{"compound": "Al2FeRu", "space_group": "P4/mmm, No. 123", "method": "r2SCAN", "largest atomic moment [μB]": 2.43, "magnetisation [T]": 0.00, "size of the spin polarisation at Fermi level [%]": 0.00, "lead of parallel spins over the best other order [meV per magnetic atom]": -33.9}
{"compound": "FeMg2O6Os", "space_group": "R3, No. 146", "method": "r²SCAN+U", "largest atomic moment [μB]": 3.87, "magnetisation [T]": 0.23}
{"compound": "GaO8V3", "space_group": "Cm, No. 8", "method": "r²SCAN+U", "remark": "the magnetic order is undecided", "largest atomic moment [μB]": 0.86, "magnetisation [T]": 0.17, "lead of parallel spins over the best other order [meV per magnetic atom]": 1}
{"compound": "Co11Ga3Ni2", "space_group": "R-3m, No. 166", "method": "r2SCAN", "largest atomic moment [μB]": 2.12, "magnetisation [T]": 1.34, "size of the spin polarisation at Fermi level [%]": 56, "lead of parallel spins over the best other order [meV per magnetic atom]": 54}